crystal & method & remark & result \\
\hline
gas-phase reaction TiH(NMe2)3 → Ti(NMe2)3 + H & a collision-limit estimate on CCSD(T)//PBE0-D3(BJ) & not checked against measurements & log10 of the upper limit to the high-pressure-limit rate constant (s⁻¹) at 200 °C -16.3; log10 of the upper limit to the high-pressure-limit rate constant (s⁻¹) at 300 °C -10.5; log10 of the upper limit to the high-pressure-limit rate constant (s⁻¹) at 400 °C -6.5 \\
gas-phase dissociative electron attachment e⁻ + AsH2(NHtBu) → AsH(NHtBu) + H⁻ & CCSD(T)//ωB97X-D3(BJ) & not checked against measurements & 0 K thermochemical threshold energy 2.14 eV \\